{"compound": "silicon–mercury neutral-atom pair in isolation", "system": "lowest electronic state found, relative to the separate atoms", "method": "scalar-relativistic ωB97M-V", "remark": "not checked against measurements", "interaction energy at a separation of 0.25 Å [eV]": 10425.0, "interaction energy at a separation of 0.3 Å [eV]": 6686.1, "interaction energy at a separation of 0.35 Å [eV]": 4505.3, "interaction energy at a separation of 0.4 Å [eV]": 3142.1, "interaction energy at a separation of 0.45 Å [eV]": 2236.9, "interaction energy at a separation of 0.5 Å [eV]": 1622.0}
{"compound": "chromium–palladium neutral-atom pair in isolation", "system": "lowest electronic state found, relative to the separate atoms", "method": "scalar-relativistic PBE0", "remark": "not checked against measurements", "interaction energy at a separation of 2 Å [eV]": -0.476, "interaction energy at a separation of 2.2 Å [eV]": -0.985}
{"compound": "an isolated pair of neutral Mn and Zn atoms", "system": "lowest electronic state found, relative to the separate atoms", "method": "scalar-relativistic CCSD(T)", "remark": "not checked against measurements; less sure, as one determinant describes the pair poorly", "interaction energy at a separation of 1.2 Å [eV]": 39.25, "interaction energy at a separation of 1.8 Å [eV]": 4.691}
{"compound": "niobium–bismuth neutral-atom pair in isolation", "system": "lowest electronic state found, relative to the separate atoms", "method": "scalar-relativistic MP2", "remark": "not checked against measurements; lacks spin-orbit coupling, which matters here", "interaction energy at a separation of 2 Å [eV]": 2.385, "interaction energy at a separation of 2.2 Å [eV]": -1.172, "interaction energy at a separation of 2.4 Å [eV]": -2.406}
{"compound": "an isolated pair of neutral Ag and Sb atoms", "system": "lowest electronic state found, relative to the separate atoms", "method": "scalar-relativistic MP2", "remark": "not checked against measurements", "interaction energy at a separation of 0.7 Å [eV]": 1107.4, "interaction energy at a separation of 0.8 Å [eV]": 667.9, "interaction energy at a separation of 0.9 Å [eV]": 421.1, "interaction energy at a separation of 1 Å [eV]": 272.4, "interaction energy at a separation of 1.1 Å [eV]": 176.8, "interaction energy at a separation of 1.2 Å [eV]": 113.5}
{"compound": "helium–palladium neutral-atom pair in isolation", "system": "lowest electronic state found, relative to the separate atoms", "method": "scalar-relativistic LDA", "remark": "not checked against measurements", "interaction energy at a separation of 1.3 Å [eV]": 1.941, "interaction energy at a separation of 1.4 Å [eV]": 0.812, "interaction energy at a separation of 1.5 Å [eV]": 0.202, "interaction energy at a separation of 1.6 Å [eV]": -0.104, "interaction energy at a separation of 1.8 Å [eV]": -0.277, "interaction energy at a separation of 2 Å [eV]": -0.243}
{"compound": "lanthanum–thallium neutral-atom pair in isolation", "system": "lowest electronic state found, relative to the separate atoms", "method": "scalar-relativistic MP2", "remark": "not checked against measurements; less sure, as one determinant describes the pair poorly", "interaction energy at a separation of 0.7 Å [eV]": 1552.6}
{"compound": "cobalt–bromine neutral-atom pair in isolation", "system": "lowest electronic state found, relative to the separate atoms", "method": "scalar-relativistic Hartree-Fock", "remark": "not checked against measurements", "interaction energy at a separation of 2 Å [eV]": -1.064}